Computed values

Cu(111) (clean surface), reaction NiCp2 → C10H9Ni* + H* (by C-H scission; NiCp2 = bis(cyclopentadienyl)nickel) at a full inhibitor layer of aniline (bound by aniline → C6H6N* + ½ H2; 5.4 per nm²), less one molecule per cell,, in-plane cell area 1.48 nm², pressure of the gas 10 Pa
functional: transition-state theory on rev-vdW-DF2//r2SCAN+rVV10
remark: not checked against measurements; assumes that the H is carried off; with estimated vibrations
log10 of the net rate per site in s⁻¹, ignoring competing reactions (150 °C): -30.0
log10 of the net rate per site in s⁻¹, ignoring competing reactions (250 °C): -24.2
log10 of the net rate per site in s⁻¹, ignoring competing reactions (350 °C): -20.2

Ru(0001) (clean surface), reaction Ru(tmm)(CO)3 → C7H5O3Ru* + H* (by C-H scission; Ru(tmm)(CO)3 = tricarbonyl(trimethylenemethane)ruthenium) at a full inhibitor layer of pinacolborane (bound by HBpin → BC6H12O2* + ½ H2; 2.5 per nm²), in-plane cell area 1.57 nm², pressure of the gas 10 Pa
functional: transition-state theory on rev-vdW-DF2//r2SCAN+rVV10
remark: not checked against measurements; assumes that the H is carried off; from a constrained structure, not a true saddle; the inhibitors move aside, over an unknown barrier; the top may be a constrained point on the way into the layer; with estimated vibrations
log10 of the net rate per site in s⁻¹, ignoring competing reactions (150 °C): -21.9
log10 of the net rate per site in s⁻¹, ignoring competing reactions (250 °C): -18.0
log10 of the net rate per site in s⁻¹, ignoring competing reactions (350 °C): -15.4

TiN (100), bare, reaction 2 CH3SO3* → C2H6SO3* + SO3* at a full inhibitor layer of methanesulfonic acid (bound by MeSO3H → CH3SO3* + ½ H2; 5.6 per nm²), in-plane cell area 1.78 nm²
functional: transition-state theory on rev-vdW-DF2//r2SCAN+rVV10
remark: r2SCAN+rVV10 missed its lab check on layers' densities and losses; faster ways of decomposing weren't searched; other bonds change too; the product can fall back, so it assumes a further step that takes 1 s; the products may lie far above their lowest places; with estimated vibrations
log10 of the net rate per site in s⁻¹, ignoring competing reactions (150 °C): -22.5
log10 of the net rate per site in s⁻¹, ignoring competing reactions (250 °C): -18.1
log10 of the net rate per site in s⁻¹, ignoring competing reactions (350 °C): -15.2
log10 of the net rate per site in s⁻¹, ignoring competing reactions (450 °C): -13.0

amorphous HfO2 surface with an OH density of 6.7 nm⁻², reaction [C7H8N]* + HfCl4 → Cl* + [C7H8N]HfCl3 at a full inhibitor layer of p-toluidine (bound by toluidine + OH* → C7H8N* + H2O; 4.2 per nm²), in-plane cell area 1.19 nm², pressure of the gas 10 Pa
functional: transition-state theory on r2SCAN+rVV10
remark: not checked against measurements; an unconfirmed saddle; one patch of a glass that a learned potential made; with estimated vibrations
log10 of the net rate per site in s⁻¹, ignoring competing reactions (150 °C): -11.8
log10 of the net rate per site in s⁻¹, ignoring competing reactions (250 °C): -9.8
log10 of the net rate per site in s⁻¹, ignoring competing reactions (350 °C): -8.5